First-principles data

gas-phase InH₂(NH₂) fragmentation yielding InH₂ and NH₂ by B2GP-PLYP-D3(BJ)//ωB97X-D3(BJ) (remark: not checked against measurements) → bond dissociation energy at 0 K 3.28 eV